With rev-vdW-DF2, we obtain for the loss of one H atom from adsorbed NH₃ to the Mo(110) surface, leaving NH₂* and H*, at a N(CH₃)₂ precoverage of 2.7 per nm² (lateral cell area: 1.12 nm²) (remark: this method missed its lab check on clean surfaces' barriers) a reaction barrier measured from the adsorbed reactant of 0.56 eV, an E_a of the reverse step, with the products adsorbed apart as the reference of 1.66 eV and a change in apparent activation energy relative to the clean surface, both measured from the gas phase of 0.05 eV.

With optB88-vdW//rev-vdW-DF2, we obtain for the elementary step CO* → C* + O* on CoAl(110) (Al/Co-terminated) (remark: the same calculation in rev-vdW-DF2 missed its lab check) a reaction barrier measured from the adsorbed reactant of 1.94 eV and a transition-state energy referenced to the vapor-phase reactant of -0.29 eV.

Calculations on the reaction SiH2N(CH3)2* → N(CH3)2* + SiH2* on Si-terminated hexagonal MoSi2(10-11) with r2SCAN+rVV10//rev-vdW-DF2 (remark: the same calculation in rev-vdW-DF2 missed its lab check; the surface itself rearranges; further bonds break past the saddle) yield a reaction barrier measured from the adsorbed reactant of 0.47 eV.

Calculations on the elementary step BHN(C(CH₃)(NCH(CH₃)₂))(CH(CH₃)₂)* → BN(C(CH₃)(NCH(CH₃)₂))(CH(CH₃)₂)* + H* over Co(0001) with RPBE//rev-vdW-DF2 yield a reaction barrier measured from the adsorbed reactant of 1.13 eV.

With RPBE//rev-vdW-DF2, we obtain for the reaction Ru(chd)(CO)3* → Ru(cyclo[CH2CHCHCHCHCH])(CO)3* + H* on Ru(0001) precovered with 10.1 O per nm² (1.59 nm² cell, chd: 1,3-cyclohexadiene) (remark: the reactant is unbound in this method, so this means little; the top lies below the separated reactants or products) a reaction barrier measured from the adsorbed reactant of -0.59 eV.

With optB88-vdW//rev-vdW-DF2, we obtain for the reaction cyclo[CH2CH2CHCHCH]* → CpH* + H* on Si-terminated NiSi2(111) (remark: the same calculation in rev-vdW-DF2 missed its lab check; the barrier may be too low, as DFT didn't follow the whole path) a reaction barrier measured from the adsorbed reactant of 1.08 eV.

Calculations on TiI₃* dissociation into TiI₂* and I* on the Si-terminated C49-TiSi₂(021) surface (a < c < b) with RPBE//rev-vdW-DF2 yield a reaction barrier measured from the adsorbed reactant of 0.18 eV.

Calculations on *CH₃C(O)CHC(O)CH₂O → *CH₃C(O)CHC(CH₂)O + *O over Cu(111) with optB88-vdW//rev-vdW-DF2 (remark: the same calculation in rev-vdW-DF2 missed its lab check) yield a reaction barrier measured from the adsorbed reactant of 0.94 eV.

With RPBE//rev-vdW-DF2, we obtain for the decomposition of chemisorbed or physisorbed CH₃OH to surface-bound CH₂OH and H on Al/Ir-terminated IrAl(110) a reaction barrier measured from the adsorbed reactant of 1.01 eV and a transition-state energy referenced to the vapor-phase reactant of 0.76 eV.

Calculations on the reaction Ti(N(CH3)2)2* → Ti(CH3NCH2)(N(CH3)2)* + H* on Si-terminated TiSi(210) (axes b < c < a) with RPBE//rev-vdW-DF2 (remark: the barrier may be too low, as DFT didn't follow the whole path) yield a reaction barrier measured from the adsorbed reactant of 0.76 eV.

With rev-vdW-DF2, we obtain for the reaction Ti(N(CH3)2)2(NH2)Cl2* → Ti(N(CH3)2)2(HCl)(NH)Cl* on N/Ti-terminated TiN(100) (remark: this method missed its lab check; only an estimate, as no saddle converged) a reaction barrier measured from the adsorbed reactant of 1.50 eV.

Calculations on the reaction SiClOCH3* → CH3O* + SiCl* on Si-terminated NbSi2(10-12) with rev-vdW-DF2 (remark: this method missed its lab check; the barrier may be too low, as DFT didn't follow the whole path) yield a reaction barrier measured from the adsorbed reactant of 0.12 eV.

With r2SCAN+rVV10//rev-vdW-DF2, we obtain for *(CH₃)₂NNH₂ → *CH₃N(CH₂)NH₂ + *H over W(110) (remark: the same calculation in rev-vdW-DF2 missed its lab check) a reaction barrier measured from the adsorbed reactant of 0.46 eV and a transition-state energy referenced to the vapor-phase reactant of -1.67 eV.

Calculations on dissociation of adsorbed AlHCl₂ into AlHCl* and Cl* on Al-terminated Al₃Ti(110) with RPBE//rev-vdW-DF2 yield a reaction barrier measured from the adsorbed reactant of 0.30 eV and a transition-state energy referenced to the vapor-phase reactant of -0.97 eV.

With rev-vdW-DF2, we obtain for the elementary step cyclo[C(CH₂CH₃)CH₂CH₂CH₂CH₂]* → cyclo[C(CH₂CH₃)CH₂CH₂CH₂CH]* + H* on the Ir(111) surface (remark: this method missed its lab check) a reaction barrier measured from the adsorbed reactant of 0.33 eV.

Calculations on the decomposition of chemisorbed or physisorbed CH₃CHO to surface-bound CH₃CO and H on Al/Rh-terminated RhAl(110) with optB88-vdW//rev-vdW-DF2 (remark: the same calculation in rev-vdW-DF2 missed its lab check) yield a reaction barrier measured from the adsorbed reactant of 0.47 eV and a transition-state energy referenced to the vapor-phase reactant of -0.60 eV.